Computed values

crystal	symmetry	functional	strongest IR peak position [1/cm]
Ba2Cu2US5	C2/m	r²SCAN and HSE06	187